First-principles data

compound & space group & case & method & result \\
\hline
MoAl$_5$ & P6$_3$22 & (10-10) surface, 8.5 Å film & DFT-PBE & density of electronic states g(E) within roughly 0.2 eV on either side of the Fermi level 0.528 states/eV per atom \\
Al$_3$GaTe$_4$ & I-42m & - & DFT-r2SCAN & highest phonon frequency at q = 0 for the cell used in the calculation 315.7 cm⁻¹ \\